Calculated properties

crystal, symmetry, case, theory, remark, calculated VBM–CBM gap [eV]
Sc6Zr2O, "C2/m, No. 12", "(1 0 0) surface plane, film thickness 11.6 Å", HSE06, -, 0.00
Cs2RbScF6, -, "(110) slab, film thickness ~13 Å, plane indexed on the ordered lattice, Cl replacing the outermost F atoms", HISS+SOC, -, 5.23
Au4InGa2, "R-3m, No. 166", "(10-11) surface plane, film thickness 10.9 Å", LDA, -, 0.00
Ni2PtF8, "C2/m, No. 12", "(0 0 1) surface plane, film thickness 8.3 Å", HSE06, not the ground state, 4.24
α″-Fe8N, -, "(1 0 1) surface plane, film thickness 16.5 Å", HSE06, -, 0.00
HfTi3As2P2, "P3m1, No. 156", "(11-20) surface plane, film thickness 7.1 Å", HSE06, -, 0.00
Sn5GeN8, "R-3m, No. 166", -, HSE06, -, 1.47
BaIrRhGa5, C2/m, -, r2SCAN+SOC, -, 0.00